According to r2SCAN, the (201) surface plane of Ti3GeO8 [P2/m] has an E_vac − E_VBM of 7.82 eV.